Calculated properties

DFT-PBEsol gives Zn substituting for Pt in CaPtIn5 in P4/mmm (1 in 4) an energy of substitution of 1.87 eV. DFT-HSE06 gives Se substituting for P (site 2 of 5) in In4Ga2P5As in Cm (1 in 15) a calculated width of the largest electronic gap close to E_F of 1.251 eV and a calculated HOMO-LUMO gap of 0.000 eV. DFT (LDA) gives Zn3Pt4Sc2 in No. 12 a density of states N(E) averaged over approximately E_F ± 0.4 eV of 0.338 states/eV per atom. DFT (LDA) gives the (100) surface plane of VTiN in No. 14 (10.0 Å film) a WF of 3.33 eV. r2SCAN+D3(BJ) predicts that a free-standing 2D crystal of Bi3Sb3S2Te7 in No. 1 (1 layer) (remark: doubtful) has a hole eff. mass (directional harmonic avg.) of 0.559 m_e. DFT-PBEsol predicts that the (001) surface of V4Pd5 in I4/mmm (7.4 Å film) has a density of states N(E) averaged over approximately E_F ± 0.2 eV of 1.102 states/eV per atom. DFT-r2SCAN gives Pd2Fr4SbAs in No. 38 an average bond length from Sb to its 2 closest atoms of 2.571 Å. DFT-r2SCAN gives Hf8Al3GaN4 in R-3m a mean atomic volume of 15.5 Å³ per atom. DFT-r2SCAN gives Bi incorporated on the Sn sublattice (Bi_Sn) (site 1 of 2) in Sn3Ba4O10 in No. 139 (1 in 6) an a-axis length of 4.183 Å, a unit-cell edge length c of 30.07 Å, a ⟨d_NN⟩ (dopant site, 6-fold coordination) of 2.172 Å and a volumetric strain based on volume per atom of 2.757 %. DFT-PBEsol predicts that AuCu2Co2Hf3 in No. 40 has a mean atomic volume of 15.5 Å³ per atom. EAM (force field) predicts that Pd4AgAu2 in C2/c has a shear modulus (VRH average) of 39.04 GPa, a Young's modulus (Voigt–Reuss–Hill average) of 108.8 GPa, a maximum phonon frequency at Γ (simulation cell) of 192.5 cm⁻¹, an excess enthalpy over a mechanical mixture of Immm Pd4Au3 and Immm Pd4Ag3 of -4.391 meV/atom, a polycrystalline Poisson's ratio ν (Hill average) of 0.394 and a longitudinal sound velocity v_l (polycrystalline) of 3.979 km s⁻¹. DFT-r2SCAN gives the (100) surface plane of VAgK2Se4 in No. 70 (4.4 Å film) an E_vac − E_VBM of 4.24 eV. DFT-HSE06 predicts that Mo substituting for V (site 3 of 3) in HfV3Al2C2 in P3m1 (1 in 12) has a density of states N(E) averaged over approximately E_F ± 0.4 eV of 0.354 states/eV per atom. MVS predicts that purple plague (Al2Au) in No. 225 has a density of states N(E) averaged over approximately E_F ± 0.4 eV of 0.283 states/eV per atom. DFT-r2SCAN predicts that the (001) surface plane of Al9NbTi2 in No. 71 (11.5 Å film) has a density of states N(E) averaged over approximately E_F ± 0.2 eV of 0.523 states/eV per atom. DFT (LDA) predicts that the (110) surface plane of AlCo2Si in No. 123 (15.2 Å film) (remark: doubtful: it includes the strain energy of another functional's geometry) has a surface formation energy of 2.21 J m⁻².